First-principles data

| Formula | Symmetry | System | Method | Remark | ²⁷Al quadrupolar coupling constant [MHz] | ∫(ρ↑ − ρ↓) dV over the atom's Voronoi cell [electrons] |
|---|---|---|---|---|---|---|
| θ-Al2O3 | C2/m | vacancy of Al, charge +1, spin 1, on the Al site with 4 O at a mean 1.77 Å, about C1 symmetry, nucleus: Al with 6 O at 1.84 to 2.00 Å, 1.89 Å from the atom with the most spin, mean of 2 alike | PBEsol on HSE06 geometries | the state is in doubt | 3.35 | -0.004 |
| wurtzite AlN | P63mc, no. 186 | aluminum on the nitrogen site, charge +3, spin 1/2, about C1 symmetry, nucleus: Al with 2 N at 2.00 to 2.08 Å and 4 Al at 2.31 to 2.61 Å, part of the defect and with the most spin | r2SCAN on HSE06 geometries | this charge is never the stable one | 15.8 | 0.350 |